{"formula": "TaW2B (111) surface", "sg": "Cmcm, no. 63", "xc": "DFT (r2SCAN)", "γ_surf [J/m²]": 3.45}
{"formula": "NaC4", "sg": "Immm, no. 71", "xc": "r2SCAN+rVV10", "total magnetic moment per atom [μB/atom]": 0.00}
{"formula": "KSr2V4Si2N11", "sg": "P4bm, no. 100", "xc": "DFT (r2SCAN)", "rigidity modulus [GPa]": 57, "modulus of elasticity [GPa]": 144}
{"formula": "Ce2Dy6Lu4Pt3Al2Sn7O42", "sg": "P-3m1, no. 164", "xc": "DFT (r2SCAN)", "ρ [g cm⁻³]": 8.45, "ΔE vs. competing phases [meV/atom]": 52}
{"formula": "CaHf2O5", "sg": "P21/c, no. 14", "xc": "hybrid DFT (HSE06)", "computed energy band gap [eV]": 5.40}
{"formula": "AgNbS2", "sg": "R3m, no. 160", "xc": "r2SCAN+rVV10", "computed energy band gap [eV]": 0.00}
{"formula": "Be5Si2N6", "sg": "Pmma, no. 51", "case": "temperature: 300", "xc": "hybrid DFT (HSE06)", "BTE-calculated κ_latt in the direction of easiest heat flow at room temperature (DFT-HSE06) [W/mK]": 126.74, "κL,avg (300 K, isotopically pure, BTE, HSE06) [W/mK]": 88.59, "fractional four-phonon scattering rate Γ4/Γ_tot of heat-carrying phonons at room temperature from the HSE06 Boltzmann transport equation (BTE) [%]": 2.3, "Λ50 at room temperature (phonon BTE, HSE06) [nm]": 88.7, "phonon thermal conductivity along a at room temperature from the BTE with HSE06 force constants [W/mK]": 62.32, "κ_lat along the b axis at room temperature from the phonon Boltzmann equation in HSE06 [W/mK]": 126.74}
{"formula": "Mg2Ti3O8", "sg": "P4332, no. 212", "xc": "PBE0", "computed energy band gap [eV]": 6.02}
{"formula": "Cu3In2GaSe6", "sg": "C2, no. 5", "xc": "hybrid DFT (HSE06)", "computed lowest direct bandgap [eV]": 0.95}
{"formula": "Al2Ge3O9", "sg": "P2/m, no. 10", "xc": "hybrid DFT (HSE06)", "total magnetic moment per atom [μB/atom]": 0.00}
{"formula": "LiZnGaO3", "sg": "Cmc21, no. 36", "xc": "hybrid DFT (HSE06)", "V/N [Å^3/atom]": 11.2}
{"formula": "Li2SrPbV2O8", "sg": "P-4, no. 81", "xc": "DFT (r2SCAN)", "formation energy from the elements [eV/atom]": -2.54}
{"formula": "InNbO2F", "sg": "P4mm, no. 99", "xc": "DFT (r2SCAN)", "total magnetic moment per atom [μB/atom]": 0.00}
{"formula": "TlAlSiO4", "sg": "Pnma", "xc": "DFT (r2SCAN)", "high-frequency dielectric constant ε∞ (r2SCAN)": 3.13}
{"formula": "RbCdInSe3", "sg": "C2/c", "xc": "r2SCAN+rVV10", "total magnetic moment per atom [μB/atom]": 0.00}
{"formula": "CdTi3O7", "sg": "Cc, no. 9", "xc": "hybrid DFT (HSE06)", "computed lowest direct bandgap [eV]": 4.46, "computed electronic band gap Eg with SOC included [eV]": 4.44, "ρ [g cm⁻³]": 5.05, "ΔE vs. competing phases [meV/atom]": 61}
{"formula": "KCuAl2Te4", "sg": "I-4", "xc": "r2SCAN+rVV10", "V/N [Å^3/atom]": 31.3}
{"formula": "OsTc7N4 (0001) surface", "sg": "R3m, no. 160", "xc": "DFT (r2SCAN)", "γ_surf [J/m²]": 1.24}
{"formula": "Li19Cu2Zn3Si8", "sg": "R3m", "xc": "DFT (r2SCAN)", "mean interband contribution to Im ε between 800 and 2500 nm": 17.9, "average C_abs/V of a small sphere in water (λ = 700–1350 nm) [μm² per μm³]": 9.5, "average C_abs/V of a small sphere in water (λ = 400–700 nm) [μm² per μm³]": 11.7}
{"formula": "Ga6GeAs4Se5", "sg": "C2", "xc": "hybrid DFT (HSE06)", "computed lowest direct bandgap [eV]": 1.49}
{"formula": "PdSnSe", "sg": "Pca21, no. 29", "xc": "DFT (r2SCAN)", "rigidity modulus [GPa]": 45, "modulus of elasticity [GPa]": 116}
{"formula": "NiAl2", "sg": "Fm-3m", "xc": "DFT (r2SCAN)", "formation energy from the elements [eV/atom]": -0.45}
{"formula": "Ca4CrTiV2O12", "sg": "P-1, no. 2", "xc": "r2SCAN+U, with HSE06's ε∞", "highest zone-centre phonon wavenumber with the longitudinal-optical (LO) correction [cm⁻¹]": 815, "refractive index for light polarised along the slowest principal axis": 2.40}
{"formula": "Ca2Y2TeSe3", "sg": "R-3m, no. 166", "xc": "DFT (r2SCAN)", "transparency bandwidth above the lowest plasmon energy [eV]": 0.00, "energy width of the hyperbolic regime [eV]": 0.80, "C*ab": 31, "CIE L*": 53, "color coordinate a*": 24, "CIE 1976 colour parameter b*": 20}